Computed values

Calculations on ordered GeS₀.₈Se₁.₂ (P3m1, No. 156) with PET-OMat-S (machine-learned potential) (remark: doubtful: it includes the strain energy of another functional's geometry) yield a formation energy of -0.12 eV per atom.

Calculations on Al2 C3 Mn5 (R-3m, No. 166) with PET-OMat-S (machine-learned potential) yield a formation energy of -0.18 eV per atom.